Simulation summary

crystal	symmetry	system	theory	calculated band gap [eV]	lab value
L12 Ru3Nb	#221	+1.2% uniaxial strain along [110]	PBEsol+DMFT	0.00	unstrained Ru3Nb (phase not stated): band gap = 0 eV (a metal, no gap)
ordered MgSe0.75S0.25	#215	-	r2SCANh	3.96	-
half-Heusler TiNiGe	F-43m	+2.4% uniaxial strain along [111], other dimensions held	HSE06	0.78	-
Co4Zr3Si4	#71	-0.8% biaxial strain in the (001) plane	GGA-PBEsol	0.00	-